Simulation summary

* orthorhombic Y-Pd-Zn-Cd compound Y3Pd3Zn2Cd in #38: PBEsol density of states within about 0.4 eV of the Fermi level 0.659 states/eV per atom, energy of mixing from YPdZn and YPdCd in the P-62m structure 1.429 meV/atom
* RbAg2Cl3 in Immm: MACE-MPA-0+D3(BJ) (machine-learned potential) lowest optical phonon at the zone centre (negative if imaginary) 22.50 cm⁻¹
* rhombohedral Fe-Pt-Pd-Ni compound FePtPdNi in #160: PBEsol elastic constant C12 157.1 GPa, elastic constant C13 136.4 GPa, elastic constant C33 390.0 GPa, elastic constant C44 78.89 GPa, largest spin moment on one atom 2.920 μB, Poisson's ratio (Hill average) 0.314
* monoclinic ordered Sn0.625Ge0.375P in #8: r2SCAN+D3(BJ) volume 25 Å³ per atom
* orthorhombic CdRb2FCl3 in #71, Na_Rb defect, substitution level 1/10: r²SCAN substitution energy 0.8 eV
* orthorhombic ordered Mg0.75Hg0.25S in #31, Bi_Mg defect (site 2 of 2), substitution level 1/12: PET-OMat-S (machine-learned potential) substitution energy 3.3 eV
* tetragonal Ru-Cu-Al compound RuCuAl3 in #107: MACE-MPA-0 (machine-learned potential) bulk modulus 155 GPa
* tetragonal NiAl2O4 (nickel aluminum oxide) in #141, Hf_Al defect, substitution level 1/8: LDA (remark: doubtful: it includes the strain energy of another functional's geometry) substitution energy -0.7 eV